Relaxed structures from a DFT study of the reaction Co(CO)4* → Co(CO)3* + CO* on Si-terminated CoSi2(111) precovered with 5.4 CH3 per nm²

They can include metastable forms and reference structures, such as a clean host or a free molecule. Learned potentials proposed many of the starting structures, and made any amorphous part.

A slab (C6Co36H18Si72), relaxed in rev-vdW-DF2 with the first 54 atoms held:
132
Lattice="11.3475 0 0 -5.6737 9.8272 0 0 0 27.5" pbc="T T F"
Si 0 2.184 6
Si 3.783 2.184 6
Si 7.565 2.184 6
Si -1.891 5.46 6
Si 1.891 5.46 6
Si 5.674 5.46 6
Si -3.782 8.735 6
Si 0 8.735 6
Si 3.783 8.735 6
Co 1.891 1.092 6.772
Co 5.674 1.092 6.772
Co 9.456 1.092 6.772
Co 0 4.368 6.772
Co 3.783 4.368 6.772
Co 7.565 4.368 6.772
Co -1.891 7.643 6.772
Co 1.891 7.643 6.772
Co 5.674 7.643 6.772
Si 0 0 7.544
Si 3.783 0 7.544
Si 7.565 0 7.544
Si -1.891 3.276 7.544
Si 1.891 3.276 7.544
Si 5.674 3.276 7.544
Si -3.783 6.552 7.544
Si 0 6.552 7.544
Si 3.783 6.552 7.544
Si 1.891 1.092 9.088
Si 5.674 1.092 9.088
Si 9.456 1.092 9.088
Si 0 4.368 9.088
Si 3.783 4.368 9.088
Si 7.565 4.368 9.088
Si -1.891 7.643 9.088
Si 1.891 7.643 9.088
Si 5.674 7.643 9.088
Co 0 0 9.861
Co 3.783 0 9.861
Co 7.565 0 9.861
Co -1.891 3.276 9.861
Co 1.891 3.276 9.861
Co 5.674 3.276 9.861
Co -3.783 6.552 9.861
Co 0 6.552 9.861
Co 3.783 6.552 9.861
Si 0 2.184 10.633
Si 3.783 2.184 10.633
Si 7.565 2.184 10.633
Si -1.891 5.46 10.633
Si 1.891 5.46 10.633
Si 5.674 5.46 10.633
Si -3.782 8.735 10.633
Si 0 8.735 10.633
Si 3.783 8.735 10.633
Si 0.015 0.041 12.139
Si -1.888 3.29 12.149
Si 1.917 3.289 12.148
Si 0.013 6.532 12.13
Si -3.767 6.569 12.135
Si 3.795 6.568 12.135
Si 3.803 0.037 12.157
Si 7.577 0.039 12.157
Si 5.688 3.288 12.154
Co 0.015 8.744 12.898
Co 0.012 2.228 13.04
Co -1.888 5.49 13.022
Co 1.913 5.489 13.02
Co 5.685 5.508 13.018
Co -3.767 8.791 12.989
Co 3.794 8.793 12.99
Co 3.822 2.207 13.056
Co 7.551 2.21 13.056
Si -1.875 7.668 13.509
Si 1.898 7.666 13.506
Si 5.684 7.683 13.502
Si 1.899 1.123 13.569
Si 9.469 1.123 13.57
Si 0.01 4.398 13.555
Si 3.794 4.391 13.559
Si 7.574 4.394 13.555
Si 5.686 1.027 13.665
Si -3.785 7.975 15.244
Si 3.818 7.975 15.243
Si 0.015 8.075 15.189
Si 0.014 1.431 15.338
Si 7.593 1.449 15.301
Si 3.783 1.451 15.301
Si -1.871 4.732 15.33
Si 1.901 4.731 15.328
Si 5.688 4.729 15.279
Co 0.015 3.604 15.642
Co -1.859 6.921 15.627
Co 1.891 6.921 15.623
Co 5.69 6.875 15.582
Co 1.916 0.306 15.673
Co 9.459 0.305 15.676
Co 3.804 3.618 15.681
Co 7.573 3.615 15.672
Co 5.688 0.381 15.96
Si 5.689 2.595 16.546
Si -1.893 9.065 16.519
Si 1.921 9.062 16.515
Si 1.897 2.522 16.646
Si 9.476 2.529 16.643
Si 0.017 5.821 16.617
Si 3.798 5.819 16.621
Si 7.577 5.82 16.62
Si 5.689 9.041 16.622
C 1.96 2.477 18.542
C 9.382 2.54 18.539
C 0.049 5.937 18.511
C 3.784 5.868 18.518
C 7.592 5.874 18.517
C 5.684 9.088 18.521
H -0.204 6.966 18.815
H 10.94 0.214 18.872
H 1.254 1.73 18.93
H 8.628 1.808 18.868
H 2.975 2.199 18.868
H 9.076 3.532 18.897
H 3.156 5.058 18.914
H 6.919 5.105 18.924
H -2.744 5.696 18.904
H 1.05 5.701 18.896
H 4.801 5.731 18.912
H 3.385 6.828 18.879
H 7.263 6.861 18.872
H 5.056 8.279 18.92
H -4.643 8.983 18.917
H -0.997 2.291 18.994
H 1.699 3.454 18.973
H -0.67 5.243 18.968
